DFT results

InGa3N2Sb2 (C2) was studied in HSE, where its heat of formation equals -0.02 eV/atom. BaYPt2 (P4/mmm) was studied in PET-OMAD-S (machine-learned potential), where its heat of formation equals -0.90 eV/atom.